Simulation summary

| compound | space group | system | theory | remark | result | experiment |
|---|---|---|---|---|---|---|
| Dy3Cu7Si4 | C2/m, no. 12 | - | r2SCAN meta-GGA | - | volume 15.5 Å^3/atom | - |
| (10-10) Co2Al surface | P-3m1, no. 164 | - | r2SCAN meta-GGA | - | vacuum work function 4.40 eV | - |
| SiS4O14 | P21/c, no. 14 | - | r2SCAN meta-GGA | - | shear modulus μ 2 GPa; modulus of elasticity 6 GPa | - |
| Na2MgGeTe4 | I-42m, no. 121 | - | r2SCAN meta-GGA | - | E_f -0.73 eV/atom | - |
| HfRu3Ga2 | P-3m1, no. 164 | - | r2SCAN meta-GGA | - | bulk modulus B 220 GPa | - |
| Ce3Au6Sn5 | Pmmn, no. 59 | - | r²SCAN+rVV10 | the magnetic order is undecided | magnetization M 0.08 μB/atom | - |
| (110) gamma-TiAl surface | - | - | r²SCAN+rVV10 | - | vacuum work function 4.16 eV | - |
| Pr2Mo2C3 | P21/c, no. 14 | - | r2SCAN meta-GGA | - | mass per unit volume 7.52 g/cc; energy above the lowest-energy combination of other phases -49 meV per atom; electronic DOS g(EF) 0.36 per eV per atom | - |
| NdFeO3 | Pnma, no. 62 | element: Fe | PBEsol+U+V (U and V by linear response) | 4f moments left out | maximum atomic moment m_max within PBEsol+U+V 3.88 μB | - |
| MoPdSi | Pnma, no. 62 | - | r2SCAN meta-GGA | - | magnetization M 0.00 μB/atom | - |
| ZrAsSe | P4/nmm, no. 129 | - | r2SCAN meta-GGA | - | volume 19.9 Å^3/atom | - |
| Sr7PbCu8O16 | I4/mmm, no. 139 | - | r²SCAN+U | - | magnetization M 0.00 μB/atom | - |
| stannite Cu2ZnGeS4 | - | - | r2SCAN meta-GGA | - | mass per unit volume 4.40 g/cc; energy above the lowest-energy combination of other phases -1 meV per atom; cohesion energy 3.67 eV/atom | density = 4.354 g/cm³ (stannite, 300 K, X-ray) |
| La4Pd3Cu | Pmm2, no. 25 | - | r2SCAN meta-GGA | - | magnetization M 0.00 μB/atom | - |
| Sr24ZnIr7O48 | P-1, no. 2 | - | r2SCAN meta-GGA | - | mass per unit volume 6.30 g/cc; energy above the lowest-energy combination of other phases 33 meV per atom; cohesion energy 5.14 eV/atom | - |
| CaHfS3 | Pnma, no. 62 | - | r2SCAN meta-GGA | - | shear modulus μ 45 GPa; modulus of elasticity 113 GPa | - |